DFT results

crystal & system & method & remark & result \\
\hline
shorted metal-ferroelectric-metal structure of Pca2_1 Hf0.5Zr0.5O2(001) with Ti-terminated TiN(111) as top and bottom electrodes & 8 cation planes thick, ordered alloy, rock-salt TiN strained to fit the film, abrupt single-domain model, polarization counted from cubic fluorite, polarized from bottom to top, with one added O atom between cation planes 3 and 4 from the bottom, one per 79 Å², neutral cell & r2SCAN+rVV10 & not checked against measurements; the film became distorted at an interface & nearest-neighbour Zr distance of the extra O after relaxation 2.09 angstrom; distance from the added O to the nearest O (after relaxation) 2.33 Å; nearest-neighbour Hf distance of the extra O after relaxation 2.08 angstrom \\
Si3Ge (P-4m2) with a substitutional Tl concentration of 7.5×10²⁰/cm³ (6.25% of Ge lattice sites) & ordered alloy, periodic array of neutral dopants, at the undoped r2SCAN lattice, no spin-orbit coupling & r2SCAN meta-GGA & not checked against measurements & v_doped/v_undoped (band velocity at the Fermi surface, supercell folding corrected) 0.97; unfolded spectral weight at the Fermi level 73 %; Tl contribution to the band at the Fermi level 9.3 %; projection of the pristine host band onto the atom the dopant replaces, at the Fermi surface 2.1 % \\
the reaction Ti(N(CH3)2)3(Cp)* → Ti(cyclo[CCHCHCHCH])(N(CH3)2)3* + H* on Si-terminated C54-TiSi2(111) precovered with 8.8 Cl per nm² & 1.82 nm² cell & harmonic transition-state theory on r2SCAN+rVV10//rev-vdW-DF2 & the same calculation in rev-vdW-DF2 missed its lab check on clean surfaces' barriers; the surface itself rearranges; counts from the reactant's rearranged layer; the top may be too high, as its layer is in a higher form than the reactant's; may include a further rebuilding of the surface; may be too fast, as any rise to the separated fragments isn't counted & log10(sr) at 300 °C, with sr the reactive sticking coefficient without blocking by the layer -22.1 \\
adsorbate-free Ta(110) surface & ordered monolayer of the alkyne C6H10 (R-C≡CH → RCC* + ½ H2, R = butyl) & optB88-vdW on rev-vdW-DF2 geometries & not checked against measurements; a small difference, which magnifies errors & grafting energy per additional molecule between grafting densities of 3.72 and 4.35 nm⁻² (negative = favourable) -4.4 eV; grafting energy per additional molecule between grafting densities of 4.35 and 5.21 nm⁻² (negative = favourable) -3.0 eV \\